formula & symmetry & case & method & remark & isotropic HFCC for ¹³C [MHz] & axial component b of the carbon-13 hyperfine tensor (A∥ = a + 2b) [MHz] & integrated spin magnetization in the atom's Voronoi volume [electrons] \\
\hline
4H-carborundum & #186 & nitrogen interstitial next to the nitrogen interstitial (N$_\text{i}$–N$_\text{i}$), 4H polytype, charge -1, spin 1/2, about C1 symmetry, nucleus: C with 4 Si at 1.82 to 1.94 Å, 2.36 Å from the atom with the most spin & PBEsol on HSE06 geometries & this charge is never the stable one & 46.3 & 6.00 & 0.061 \\